DFT results

compound & case & theory & remark & initial-state Zn 1s binding-energy shift (relative to its element's mean in the defect-free film) [eV] & initial-state Zn 1s binding-energy shift (relative to the same atom without the defect) [eV] \\
\hline
a-InZnO (In:Zn = 1:2) & Zn atom (bonded to 5 O; 3.18 Å from the defect) at an O vacancy holding two H (charge +2; as one H on metal and a hydroxyl; the missing O was bonded to 2 In and 2 Zn; nearest metals Zn at 1.9 Å, In at 2.4 Å, Zn at 2.7 Å, In at 2.7 Å and Zn at 3.1 Å) & DFT-r2SCAN & not checked against measurements; a learned potential made the glass; without the cell's charged background, about 0.2 eV higher per unit of positive charge; with the core hole its sign may differ & 0.21 & 0.10 \\
a-GaZnO (Ga:Zn = 1:5) & Zn atom (bonded to 4 O; 3.81 Å from the defect) at an O vacancy (charge 0; the missing O was bonded to 1 Ga and 2 Zn; nearest metals Ga at 1.5 Å, Zn at 1.5 Å, Zn at 2.2 Å, Zn at 3.2 Å and Zn at 3.6 Å) & DFT-r2SCAN & not checked against measurements; a learned potential made the glass; with the core hole its sign may differ & -0.04 & -0.02 \\